First-principles data

Compound; Space group; Functional; Result
Li2MgIr; No. 215; r2SCAN; "density ρ 6.58 g cm⁻³; formation energy with respect to competing phases 122 meV atom⁻¹; cohesive energy 3.15 eV atom⁻¹; total DOS at the Fermi energy 0.32 per eV per atom"
Hf3NiGe3; No. 12; PBEsol; "density ρ 11.62 g cm⁻³; formation energy with respect to competing phases 1 meV atom⁻¹; total DOS at the Fermi energy 0.45 per eV per atom"